Calculated properties

## β-Si₃N₄(0001) surface terminated with 6.0 NH₂ and 6.0 NH per nm², band of the antisymmetric Si-N stretch of NH bonded to two Si (one mode per cell) at the reacting site before the step N-H* + Hf(NEtMe)4 → N-Hf(NEtMe)3* + HNEtMe, 1.5 nm² cell
r²SCAN+rVV10 results
remark: such values missed their lab check in r2SCAN+rVV10; less sure, as it couples to atoms that were held
harmonic frequency ω: 947 cm-1